Simulation summary

B3LYP-D4/C-PCM with 12 explicit outer waters gives [Mn(C2H7NO)(OH)(H2O)3]⁺(aq) (octahedral, sextet, ligand bound by 1 alcohol OH and 1 amine N, protonated at coordinated alcohol O; ligand, in any protonation state: ethanolamine) a mean coordination bond length ⟨Mn–N(amine)⟩ of 2.270 angstrom, a d_mean(Mn–OH_alc) of 2.293 angstrom, an average Mn–O(hydroxide) bond length of 2.097 angstrom, a mean Mn–O(aqua) distance of 2.270 angstrom, a hydrogen-bond number N_HB (donor: solute, acceptor: outer waters) of 8 and a hydrogen-bond number N_HB (donor: outer waters, acceptor: solute) of 5.